With RPBE//rev-vdW-DF2, we obtain for the loss of chlorine from SiCl₃N(C(CH₃)(NCH₃))(CH₃)* to yield SiCl₂N(C(CH₃)(NCH₃))(CH₃)* and Cl* on the Si-terminated (011) facet of IrSi (Miller indices for a unit cell with b < a < c) (remark: a lower, chelated state may have been missed; DFT didn't follow the whole path; the reactant is unbound in this method, so this means little) an Ea from the adsorbed reactant of 0.65 eV.

Calculations on an O atom (bonded to 2 In and 2 Zn; 3.80 Å from the defect) at interstitial H (charge -1; as a hydroxyl; nearest metals Zn at 2.5 Å, Zn at 2.6 Å, Zn at 2.6 Å, In at 2.9 Å and In at 2.9 Å) in amorphous multicomponent oxide with In, Ga and Zn cations in a mole ratio of 5:1:3 with r2SCAN (remark: not checked against measurements; a learned potential made the glass; metals trap two of the electrons, and in HSE06 such forms are almost never as stable as charge +1; includes a lasting rearrangement of the glass; without the cell's charged background, about 0.2 eV higher per unit of positive charge; with the core hole its sign may differ) yield an O 1s BE shift (initial state only) vs. mean O BE of the defect-free film of 0.17 eV and an O 1s binding energy shift without final-state effects, relative to the same atom in the absence of the defect of -0.02 eV.

With r2SCAN on r2SCAN+rVV10 geometries, we obtain for one Ar atom in amorphous Al₂O₃ network (in a ring of 5 Al and 5 O atoms at the bottleneck of a single cell, with a closest contact of 2.46 Å (Ar–Al), centered 1.9 Å from the nearest atom in the unperturbed amorphous structure) (remark: not checked against measurements; a learned potential made the glass; bonds of the glass change) a gas permeation barrier, taken as the maximum insertion energy along the easiest path through the glass with respect to the free gas of 5.22 eV and an Ea for diffusion (highest transition state on the easiest route through the glass vs. the most stable site) of 3.81 eV.

With r2SCAN, we obtain for the C54 TiSi2(001) / rock-salt TiN(001) junction (stacking order from bottom to top, 7:15 coincidence of surface cells, maximum strain 1.5%, 2° twist between close-packed rows of successive crystals, axes chosen so that a < b < c) (remark: this method missed its lab check; an idealized interface; it has moments that may be an artifact; a lower structure may exist) a Wad (TiN on TiSi₂) of 1.38 J/m².